crystal, case, theory, remark, electrostatic potential jump at a displacement field of -2 V/nm [mV], electrostatic potential jump at a displacement field of -1 V/nm [mV], electrostatic potential jump at a displacement field of -0.4 V/nm [mV], electrostatic potential jump at a displacement field of 0 V/nm [mV], electrostatic potential jump at a displacement field of 0.4 V/nm [mV], electrostatic potential jump at a displacement field of 1 V/nm [mV]
an antiparallel bilayer of ZrSe2 in AbC AcB stacking, "sites lettered from the bottom, anions in capitals, in an applied vertical field D/ε0, positive upward, atoms held fixed, steps are vacuum above minus below, without the applied field's own drop", LDA, not checked against measurements; rough where the gap nearly closes, -2046.0, -943.4, -303.1, 120.9, 545.0, 1181.1